DFT results

orthorhombic Sr3As4 (010) deposited on tetragonal SnO2 (101) by r2SCAN+rVV10 → interface separation energy 1.35 J/m^2, shortest distance across the interface 2.36 Å, interfacial dipole shift -2.05 eV
fcc Cu (100) deposited on orthorhombic BaNb2O6 (010) by r2SCAN+rVV10 (remark: this method failed a lab check: work of separation) → interface separation energy 0.859 J/m^2